DFT results

r2SCAN+rVV10 predicts that a free-standing (100) film of 5 cation layers cut from polar orthorhombic (Pmn21) HfO2 (indexed on a 3.4 × 5.1 × 3.8 Å cell, bare) (remark: not checked against measurements; the k-mesh can miss a band edge) has an ionisation energy (mean of both faces) of 5.48 eV, an electron affinity (mean of both faces) of 2.01 eV and a calculated band gap (counting any surface states) of 3.5 eV.
r2SCAN+rVV10 predicts that a c-ZrO₂ (110) slab in vacuum (Fm-3m, 3 cation layers) (unpassivated, symmetry enforced) (remark: not checked against measurements; keeps its phase only while its symmetry is held; the k-mesh can miss a band edge) has an ionisation energy (mean of both faces) of 4.44 eV, an electron affinity (mean of both faces) of 1.83 eV and a calculated band gap (counting any surface states) of 2.6 eV.